First-principles data

Task: estimate the r2SCAN result for C on O's site with added H near the interface of amorphous HfO2 on amorphous InGa3Zn2O8 (0.1 Å into the amorphous HfO2 from interface 1) (remark: one site in one model; includes a wider rearrangement of the stack; the passivant doesn't stay bonded at the defect; not checked against measurements).
Answer: binding energy (positive if bound) relative to a free H atom (Fermi level at the VBM of amorphous InGa3Zn2O8) 4.11 eV, binding energy (positive if bound) relative to a free H atom (Fermi level at mid-gap of amorphous InGa3Zn2O8) 3.25 eV and binding energy (positive if bound) relative to a free H atom (Fermi level at the CBM of amorphous InGa3Zn2O8) 2.40 eV

Task: estimate the HISS result for As on Ga's site with added H near the interface of Al2O3 on cation-terminated In0.5Ga0.5As(001) (In$_{0.5}$Ga$_{0.5}$As side of interface 2 with Al$_{2}$O$_{3}$ (lower In$_{0.5}$Ga$_{0.5}$As(001) face, cation-terminated), distance 9.3 Å) (remark: one site in one model; not checked against measurements).
Answer: binding energy (positive if bound) relative to a free H atom (charge 0 before and after) 1.89 eV